Simulation summary

formula & space group & case & method & remark & result \\
\hline
alpha-quartz SiO2 & P3221 & Al on Si's site next to a vacancy of O, charge 0, spin 1/2, about C1 symmetry, nucleus: O with 2 Si at 1.60 to 1.62 Å, 1.6 Å from the atom with the most spin, the higher in isotropic coupling's size of 2 such & PBEsol on HSE06 geometries & this charge is never the stable one & isotropic hyperfine parameter a for ¹⁷O -72.0 MHz; electron–nuclear dipolar coupling constant T for ¹⁷O (A∥ = A_iso + 2T) -8.46 MHz; ¹⁷O quadrupolar coupling constant CQ -5.25 MHz; Voronoi spin population of the atom 0.059 electrons \\
monoclinic hafnium dioxide & P21/c, #14 & Ni substitutional on Hf, charge 0, spin 1, about C1 symmetry, nucleus: O with 3 Hf at 2.03 to 2.16 Å, 4.5 Å from the atom with the most spin & PBEsol on HSE06 geometries & the ground state is unsure; not a gapped ground state in this method & isotropic hyperfine parameter a for ¹⁷O -1.73 MHz; electron–nuclear dipolar coupling constant T for ¹⁷O (A∥ = A_iso + 2T) -4.15 MHz; ¹⁷O quadrupolar coupling constant CQ -1.08 MHz; Voronoi spin population of the atom 0.051 electrons \\
rutile stannic oxide & - & Ti substitutional on Sn, charge +1, spin 1/2, about C2v symmetry, nucleus: O with 1 Ti at 1.97 Å and 2 Sn at 2.09 Å, 2.79 Å from the atom with the most spin, mean of 4 alike & DD-PBE0 on HSE06 geometries & - & isotropic hyperfine parameter a for ¹⁷O -3.14 MHz; electron–nuclear dipolar coupling constant T for ¹⁷O (A∥ = A_iso + 2T) -4.16 MHz; ¹⁷O quadrupolar coupling constant CQ 4.39 MHz; Voronoi spin population of the atom 0.022 electrons \\
rutile titania & P42/mnm, #136 & Ga substitutional on Ti, charge +1, spin 1, about Cs symmetry, nucleus: O with 3 Ti at 1.93 to 2.00 Å, 2.75 Å from the atom with the most spin, mean of 4 alike & DD-PBE0 on HSE06 geometries & - & isotropic hyperfine parameter a for ¹⁷O -1.43 MHz; electron–nuclear dipolar coupling constant T for ¹⁷O (A∥ = A_iso + 2T) -2.25 MHz; ¹⁷O quadrupolar coupling constant CQ 1.30 MHz; Voronoi spin population of the atom 0.024 electrons \\
bixbyite In2O3 & Ia-3 & Cu on In's site, charge 0, spin 1, on the In site with 6 O at a mean 2.18 Å, about S6 symmetry, nucleus: O with 4 In at 2.14 to 2.21 Å, 4.52 Å from the atom with the most spin, mean of 6 alike & PBEsol on HSE06 geometries & - & isotropic hyperfine parameter a for ¹⁷O -0.78 MHz; electron–nuclear dipolar coupling constant T for ¹⁷O (A∥ = A_iso + 2T) -1.13 MHz; ¹⁷O quadrupolar coupling constant CQ 1.20 MHz; Voronoi spin population of the atom 0.013 electrons \\
HZO & Pc, #7 & hafnium–oxygen divacancy, polar orthorhombic phase, Hf and Zr in alternate (001) planes, charge -1, spin 1/2, on the O site with 2 Hf and 1 Zr at a mean 2.11 Å, about C1 symmetry, nucleus: O with 2 Zr at 2.04 to 2.15 Å and 1 Hf at 2.07 Å, 2.72 Å from the atom with the most spin & PBEsol on HSE06 geometries & this charge is never the stable one & isotropic hyperfine parameter a for ¹⁷O -3.13 MHz; electron–nuclear dipolar coupling constant T for ¹⁷O (A∥ = A_iso + 2T) -4.13 MHz; ¹⁷O quadrupolar coupling constant CQ 1.75 MHz; Voronoi spin population of the atom 0.025 electrons \\
zircon-type hafnium orthosilicate & - & oxygen–silicon divacancy, charge -1, spin 1/2, about C1 symmetry, nucleus: O with 1 Si at 1.62 Å and 2 Hf at 2.25 to 2.27 Å, 2.22 Å from the atom with the most spin & DD-PBE0 on HSE06 geometries & this charge is never the stable one & isotropic hyperfine parameter a for ¹⁷O -79.0 MHz; electron–nuclear dipolar coupling constant T for ¹⁷O (A∥ = A_iso + 2T) -13.5 MHz; ¹⁷O quadrupolar coupling constant CQ -3.92 MHz; Voronoi spin population of the atom 0.081 electrons \\
α-quartz germanium oxide & - & oxygen divacancy, charge +1, spin 1/2, about C1 symmetry, nucleus: O with 2 Ge at 1.73 to 1.76 Å, 3.47 Å from the atom with the most spin & r2SCAN on HSE06 geometries & this charge is never the stable one; in a test radical the isotropic part was over 25% off the all-electron value & isotropic hyperfine parameter a for ¹⁷O -29.2 MHz; electron–nuclear dipolar coupling constant T for ¹⁷O (A∥ = A_iso + 2T) -8.33 MHz \\
alpha-Al2O3 & R-3c & Fe on Al's site, charge 0, spin 5/2, about C3 symmetry, nucleus: O with 3 Al at 1.85 to 1.97 Å and 1 Fe at 2.07 Å, 2.07 Å from the atom with the most spin, mean of 3 alike & HSE & - & isotropic hyperfine parameter a for ¹⁷O -9.96 MHz; electron–nuclear dipolar coupling constant T for ¹⁷O (A∥ = A_iso + 2T) -3.17 MHz; ¹⁷O quadrupolar coupling constant CQ 2.40 MHz; quadrupole asymmetry parameter 0.45; Voronoi spin population of the atom 0.088 electrons; s-orbital spin population in the atom's PAW sphere 0.006 electrons \\
IGZO & P2/m, #10 & Ga vacancy, Ga and Zn ordered in rows, charge -2, spin 1/2, about Cs symmetry, nucleus: O with 3 In at 2.09 to 2.10 Å, 3.22 Å from the atom with the most spin & PBEsol on HSE06 geometries & this charge is never the stable one; a lower, rearranged state exists; the state is in doubt & isotropic hyperfine parameter a for ¹⁷O -6.96 MHz; electron–nuclear dipolar coupling constant T for ¹⁷O (A∥ = A_iso + 2T) -10.3 MHz; ¹⁷O quadrupolar coupling constant CQ 2.45 MHz; Voronoi spin population of the atom 0.069 electrons \\
Si2N2O & Cmc21 & vacancy of O next to a vacancy of O, charge +1, spin 1/2, about Cs symmetry, nucleus: O with 2 Si at 1.63 to 1.64 Å, 3.61 Å from the atom with the most spin, mean of 2 alike & DD-PBE0 on HSE06 geometries & this charge is never the stable one & isotropic hyperfine parameter a for ¹⁷O -3.22 MHz; electron–nuclear dipolar coupling constant T for ¹⁷O (A∥ = A_iso + 2T) -0.35 MHz; ¹⁷O quadrupolar coupling constant CQ -5.64 MHz; Voronoi spin population of the atom 0.002 electrons \\
β-Ga2O3 & C2/m & Fe on Ga's site next to interstitial H, charge +1, spin 5/2, on the Ga site with 6 O at a mean 2.00 Å, about Cs symmetry, nucleus: O with 3 Ga at 1.87 to 2.10 Å and 1 Fe at 1.97 Å, 1.97 Å from the atom with the most spin & HSE & - & isotropic hyperfine parameter a for ¹⁷O -11.6 MHz; electron–nuclear dipolar coupling constant T for ¹⁷O (A∥ = A_iso + 2T) -3.51 MHz; ¹⁷O quadrupolar coupling constant CQ -2.46 MHz; quadrupole asymmetry parameter 0.05; Voronoi spin population of the atom 0.124 electrons; s-orbital spin population in the atom's PAW sphere 0.007 electrons \\
wurtzite zinc(II) oxide & - & complex formed by a N substitutional on O and an interstitial H atom, charge +1, spin 1/2, about Cs symmetry, nucleus: O with 4 Zn at 1.91 to 2.00 Å, 3.23 Å from the atom with the most spin, mean of 2 alike & DD-PBE0 on HSE06 geometries & - & isotropic hyperfine parameter a for ¹⁷O -2.46 MHz; electron–nuclear dipolar coupling constant T for ¹⁷O (A∥ = A_iso + 2T) -4.28 MHz; ¹⁷O quadrupolar coupling constant CQ -0.90 MHz; Voronoi spin population of the atom 0.022 electrons \\
monoclinic zirconium oxide & - & La substitutional on Zr, charge +1, spin 1, about C1 symmetry, nucleus: O with 1 O at 2.11 Å and 4 Zr at 2.22 to 2.45 Å, 2.11 Å from the atom with the most spin & PBEsol on HSE06 geometries & a lower, rearranged state exists & isotropic hyperfine parameter a for ¹⁷O -25.4 MHz; electron–nuclear dipolar coupling constant T for ¹⁷O (A∥ = A_iso + 2T) -30.3 MHz; ¹⁷O quadrupolar coupling constant CQ -5.71 MHz; Voronoi spin population of the atom 0.389 electrons \\
tetragonal strontium titanium oxide & - & Mg substitutional on Ti, charge -1, spin 1/2, about C1 symmetry, nucleus: O with 2 Ti at 1.90 to 2.06 Å and 4 Sr at 2.75 to 2.79 Å, 5.18 Å from the atom with the most spin & DD-PBE0 on HSE06 geometries & this charge is never the stable one; some of the distortion may be the host's own & isotropic hyperfine parameter a for ¹⁷O -5.05 MHz; electron–nuclear dipolar coupling constant T for ¹⁷O (A∥ = A_iso + 2T) -7.19 MHz; Voronoi spin population of the atom 0.043 electrons \\
hexagonal lanthanum(III) oxide & P-3m1, #164 & O vacancy, charge -2, spin 1, on the O site with 4 La at a mean 2.39 Å, about C3v symmetry, nucleus: O with 4 La at 2.31 to 2.44 Å, 2.42 Å from the atom with the most spin, mean of 3 alike & r2SCAN on HSE06 geometries & in a test radical the isotropic part was over 25% off the all-electron value & isotropic hyperfine parameter a for ¹⁷O -3.46 MHz; electron–nuclear dipolar coupling constant T for ¹⁷O (A∥ = A_iso + 2T) -1.63 MHz \\